Calculated properties

## single V atom on free-standing ML 1H-MoS2 with an in-plane S divacancy, both vacancies in the top face at adjacent sites
r2SCAN+rVV10 results
remark: not checked against measurements; from below, a trap on the path costs more to leave
crossing barrier from the upper face to the lower face, with the landed adatom as initial state: 2.59 eV
through-sheet diffusion barrier from below, starting at the landing site: 1.27 eV

## one Ta atom on free-standing monolayer 1H-WS2 with two S vacancies, one in each face and as close as they can be
HSE06+rVV10 on r2SCAN+rVV10 geometries results
remark: not checked against measurements
barrier to cross the sheet from its landing position: 4.02 eV

## isolated Mo atom on defective free-standing ML 1T-PtSe2 (one V_Se, upper Se sublayer)
r2SCAN+rVV10 results
remark: not checked against measurements; from below, a trap on the path costs more to leave; assumes that the spin changes freely
crossing barrier from the upper face to the lower face, with the landed adatom as initial state: 2.75 eV
through-sheet diffusion barrier from below, starting at the landing site: 0.22 eV

## one Co atom on suspended single-layer 1H-WS2 with a pair of neighbouring V_S in the upper face
HSE06+rVV10 on r2SCAN+rVV10 geometries results
remark: not checked against measurements
crossing barrier from the upper face to the lower face, with the landed adatom as initial state: 3.72 eV
through-sheet diffusion barrier from below, starting at the landing site: 2.43 eV

## one Nb atom on free-standing graphene with a four-atom hole (one C and its three neighbours) whose 6 rim atoms each carry one H
rev-vdW-DF2 on r2SCAN+rVV10 geometries results
remark: not checked against measurements; leaving the opening costs more
barrier to cross the sheet from its landing position: 0.34 eV

## one Na atom on suspended single-layer 1H-MoTe2 containing one Mo vacancy
RPBE on r2SCAN+rVV10 geometries results
remark: not checked against measurements; assumes that the spin changes freely
barrier to cross the sheet from its landing position: 1.36 eV

## isolated Au atom on defective free-standing ML 1T-TiS2 (one V_S, upper S sublayer)
RPBE on r2SCAN+rVV10 geometries results
remark: not checked against measurements
crossing barrier from the upper face to the lower face, with the landed adatom as initial state: 2.74 eV
through-sheet diffusion barrier from below, starting at the landing site: 1.32 eV

## isolated Co atom on defective free-standing ML InSe (one V_Se, upper face)
RPBE on r2SCAN+rVV10 geometries results
remark: not checked against measurements; from below, a trap on the path costs more to leave
crossing barrier from the upper face to the lower face, with the landed adatom as initial state: 0.80 eV
through-sheet diffusion barrier from below, starting at the landing site: 0.43 eV

## one Ni atom on free-standing pristine monolayer 1H-TaS2
rev-vdW-DF2 results
remark: not checked against measurements; assumes that the spin changes freely
barrier to cross the sheet from its landing position: 2.66 eV

## one H atom on free-standing graphene with a six-atom hole (one ring) whose 6 rim atoms are replaced by N
r2SCAN+rVV10 results
remark: r2SCAN+rVV10 missed the one such barrier measured; the atom falls into the opening, which then holds it; a hop in from further out wasn't calculated; leaving the opening costs more
Ea for sheet penetration from the landing site: 0.00 eV

## single Ti atom on a free-standing 1H-MoS2 sheet one layer thick, with one S vacancy on its upper face, stretched 6% biaxially
HSE06+rVV10 on r2SCAN+rVV10 geometries results
remark: not checked against measurements; leaving the opening costs more
crossing barrier from the upper face to the lower face, with the landed adatom as initial state: 0.59 eV
through-sheet diffusion barrier from below, starting at the landing site: 0.59 eV
permeation barrier across the sheet, referenced to the lowest-energy site: 0.59 eV

## single Li atom on freestanding graphene with a H-terminated four-atom hole (one C and its three neighbours), one H on each of 6 rim atoms
r2SCAN+rVV10 results
remark: not checked against measurements
barrier to cross the sheet from its landing position: 0.64 eV

## isolated Zn atom on defective free-standing ML 1T-SnS2 (one V_S, upper S sublayer)
RPBE on r2SCAN+rVV10 geometries results
remark: not checked against measurements; may not be converged; a trap on the path costs more to leave; from below, a trap on the path costs more to leave
crossing barrier from the upper face to the lower face, with the landed adatom as initial state: 0.55 eV
through-sheet diffusion barrier from below, starting at the landing site: 0.90 eV

## Al adatom on a free-standing 1H-WS2 monolayer containing a single top-layer S vacancy
HSE06+rVV10 on r2SCAN+rVV10 geometries results
remark: not checked against measurements; assumes that the spin changes freely
crossing barrier from the upper face to the lower face, with the landed adatom as initial state: 4.93 eV
through-sheet diffusion barrier from below, starting at the landing site: 4.15 eV

## lone ruthenium adatom on suspended monolayer graphene with a subnanometre one-ring pore (six C atoms removed) whose 6 edge atoms are each capped by one fluorine atom
rev-vdW-DF2 on r2SCAN+rVV10 geometries results
remark: not checked against measurements; a trap on the path costs more to leave; the highest hop lies on one face, not in the crossing
barrier to cross the sheet from its landing position: 1.14 eV

## one Ag atom on free-standing pristine graphene sheet under 2% biaxial tension
rev-vdW-DF2 on r2SCAN+rVV10 geometries results
remark: not checked against measurements
barrier to cross the sheet from its landing position: 10.70 eV

## one Ag atom on free-standing monolayer 1H-TaS2 with one S vacancy in the upper face
rev-vdW-DF2 results
remark: not checked against measurements; from below, a trap on the path costs more to leave
crossing barrier from the upper face to the lower face, with the landed adatom as initial state: 3.85 eV
through-sheet diffusion barrier from below, starting at the landing site: 2.85 eV

## Al adatom on free-standing single-layer 1H-MoS2 with a 21.8° tilt boundary of 5- and 7-fold rings containing S-S bonds
RPBE on r2SCAN+rVV10 geometries results
remark: not checked against measurements; a trap on the path costs more to leave; the highest hop lies on one face, not in the crossing; leaving the opening costs more
barrier to cross the sheet from its landing position: 0.30 eV

## Mg adatom on free-standing graphene with a divacancy having 4 edge C atoms substituted by N
r2SCAN+rVV10 results
remark: not checked against measurements; the atom falls into the opening, which then holds it; leaving the opening costs more
barrier to cross the sheet from its landing position: 0.00 eV

## single Au atom on free-standing monolayer 1H-TaS2 with one S of the top layer substituted by O
RPBE on rev-vdW-DF2 geometries results
remark: not checked against measurements
crossing barrier from the upper face to the lower face, with the landed adatom as initial state: 2.89 eV
through-sheet diffusion barrier from below, starting at the landing site: 2.97 eV

## one Cs atom on a free-standing trigonal-prismatic (1H) MoS2 monolayer with two adjacent S top-bottom pairs missing
rev-vdW-DF2 on r2SCAN+rVV10 geometries results
remark: not checked against measurements
barrier to cross the sheet from its landing position: 5.80 eV

## Ir adatom on free-standing graphene with a divacancy
RPBE on r2SCAN+rVV10 geometries results
remark: not checked against measurements; leaving the opening costs more
barrier to cross the sheet from its landing position: 0.96 eV

## one Ag atom on unsupported 1H-MoS2 monolayer with three S columns removed around a single ring
r2SCAN+rVV10 results
remark: not checked against measurements; assumes that the spin changes freely
barrier to cross the sheet from its landing position: 2.42 eV

## one Pd atom on free-standing monolayer 1H-MoSe2 with O in place of one Se of the upper face
HSE06+rVV10 on r2SCAN+rVV10 geometries results
remark: not checked against measurements
crossing barrier from the upper face to the lower face, with the landed adatom as initial state: 3.23 eV
through-sheet diffusion barrier from below, starting at the landing site: 3.44 eV